Computed values

Within DFT (r2SCAN), a dilute As solute in Ni3PtSi4 [P21/m] is found to have an enthalpy of solution of As of 0.37 eV, a solution energy of As at the solubility limit of 0.72 eV, a ΔV per As atom of 3.7 Å³ and a change in heat of solution ΔH_sol on going from the elemental reference to saturation of 0.34 eV.
Within DFT (r2SCAN), a dilute As solute in HfGe [Pnma] is found to have an enthalpy of solution of As of -0.06 eV, a solution energy of As at the solubility limit of 0.94 eV, a ΔV per As atom of 1.4 Å³ and a binding energy Eb of the As–vacancy pair of 0.40 eV.